When the (010) surface of WMoGeSi3 [Amm2] (9.1 Å film) is calculated with PW91, the work function is 4.32 eV.
We ran MACE-MPA-0 (machine-learned potential) on the (110) facet of AlSb (8.7 Å slab) and found that its surface energy is 0.52 J/m².